Computed values

DD-r2SCAN run on InGaZnO4 [P2/m], Tc on Ga's site, with its cations ordered, net spin 3 μB at charge +1 and 4 μB at charge 0 finished: (+1/0) donor level above the valence band = 3.10 eV, donor ionization energy (+1/0) = 0.98 eV
DFT (LDA) run on GaN (wurtzite), Ca content 8.33% and Ta content 4.17% of cation sites, unstressed single-domain crystal, disorder represented by a single Ga42Ca4Ta2N48 quasirandom cell (remark: the same calculation in r2SCAN+rVV10 missed its lab check) finished: piezoelectric charge coefficient (d33) = 5.0 pm/V, piezoelectric charge coefficient (d31) = -2.3 pm/V, piezoelectric charge coefficient (d15) = -3.9 pm/V, effective piezoelectric coefficient d33,f of a clamped film along c = 3.31 pm/V
HISS run on regular Si-Si bond with added 2 H near the interface of SiO2 on Si(001) (model 2), depth in Si = 1.9 Å, relative to interface 1 (remark: one site in one model; the defect moves or rebonds away from this site; not checked against measurements) finished: −ΔE for the capture of 2 free H atoms, with q = 0 before and after capture = 4.78 eV, binding energy (positive if bound) relative to 2 free H atoms (Fermi level at the VBM of Si) = 4.78 eV, binding energy (positive if bound) relative to 2 free H atoms (Fermi level at mid-gap of Si) = 4.78 eV, binding energy (positive if bound) relative to 2 free H atoms (Fermi level at the CBM of Si) = 4.78 eV
transition-state theory with Eckart tunneling on PW6B95-D3(BJ)//ωB97X-D3(BJ) run on gas-phase reaction WF6 + Si(OOH)(OSiH3)3 → W(OOSi(OSiH3)3)F5 + HF, second reactant: a molecular model of a hydroperoxide; surface modeled: silica (remark: not checked against measurements) finished: decadic logarithm of the reaction rate constant in cm³ per molecule per second at 100 °C in the high-pressure limit = -26.2, decadic logarithm of the reaction rate constant in cm³ per molecule per second at 200 °C in the high-pressure limit = -24.1, decadic logarithm of the reaction rate constant in cm³ per molecule per second at 300 °C in the high-pressure limit = -22.7, decadic logarithm of the reaction rate constant in cm³ per molecule per second at 400 °C in the high-pressure limit = -21.7